First-principles data

Task: estimate the DFT-LDA result for Li₈SiGeO₈ (Amm2).
Answer: energy relative to the composition-weighted average of Li₄GeO₄ and Li₄SiO₄ in their Cmcm forms 1.896 meV/atom